First-principles data

Q: What does HSE06 give for a Hf atom occupying a Ti lattice site (3-fold site) in Ti2W2C3 [R3m, no. 160] (1 of 8 replaced)?
A: The DOS near EF (about ±0.4 eV) is 0.297 states/eV per atom.

Q: What does PBEsol give for SnNi2Se3 [P-3m1, no. 164]?
A: The DOS near EF (about ±0.4 eV) is 0.544 states/eV per atom, the polycrystalline shear modulus in the Voigt-Reuss-Hill approximation is 28.74 GPa, the VRH Young's modulus is 75.67 GPa, the stiffness matrix element C11 is 120.9 GPa, the stiffness matrix element C12 is 52.32 GPa and the stiffness matrix element C13 is 49.93 GPa.

Q: What does PBEsol give for a La atom occupying an Y lattice site (14-fold site) in MgY4Zn2Al [R-3m, no. 166] (1 of 16 replaced)?
A: The DOS near EF (about ±0.4 eV) is 0.875 states/eV per atom.

Task: estimate the HSE06 result for Cu2GeS2Se [Imm2, no. 44].
Answer: DOS near EF (about ±0.4 eV) 0.009 states/eV per atom

Task: estimate the r2SCAN result for Cu2InBi2Se2O4 [I4/mmm, no. 139].
Answer: DOS near EF (about ±0.4 eV) 0.233 states/eV per atom

Q: What does LDA give for an Ag atom occupying a Cu lattice site in Pt7Cu [Fm-3m, no. 225] (1 of 4 replaced)?
A: The DOS near EF (about ±0.4 eV) is 1.143 states/eV per atom.

Q: What does LDA give for LuNiPb [P-62m]?
A: The DOS near EF (about ±0.4 eV) is 0.436 states/eV per atom.

Task: estimate the r2SCAN result for the neutral Zn self-interstitial in Sr4Zn [I4/mmm, no. 139] (supercell of 25 atoms).
Answer: DOS near EF (about ±0.4 eV) 1.014 states/eV per atom

Q: What does PBEsol give for Y5Ir3 [Cc]?
A: The DOS near EF (about ±0.4 eV) is 0.739 states/eV per atom.

Q: What does HSE06 give for ZrRhAu [I4mm, no. 107]?
A: The DOS near EF (about ±0.4 eV) is 0.405 states/eV per atom.

Task: estimate the LDA result for La3CdO4 [Pm-3m, no. 221].
Answer: DOS near EF (about ±0.4 eV) 0.357 states/eV per atom

Q: What does r2SCAN give for a neutral interstitial C atom in Li3BaNb4O12 [Im-3, no. 204] (supercell of 40 atoms)?
A: The DOS near EF (about ±0.4 eV) is 0.120 states/eV per atom.

Task: estimate the PBEsol result for a Cu atom occupying an Ir lattice site in BaIr2 [P4332, no. 212] (1 of 16 replaced).
Answer: DOS near EF (about ±0.4 eV) 0.619 states/eV per atom

Q: What does PBEsol give for Sr4YPt4 [C2/m, no. 12]?
A: The DOS near EF (about ±0.4 eV) is 0.491 states/eV per atom.

Task: estimate the AM05 result for a Tl atom occupying an In lattice site in MgIn2Ga2 [P4/mbm, no. 127] (1 of 12 replaced).
Answer: DOS near EF (about ±0.4 eV) 0.436 states/eV per atom

Q: What does PBEsol give for a neutral Mo-on-Ta antisite defect (next to 4 Mo and 4 Ta) in Ta3Mo [Fm-3m, no. 225] (supercell of 32 atoms)?
A: The DOS near EF (about ±0.4 eV) is 1.029 states/eV per atom.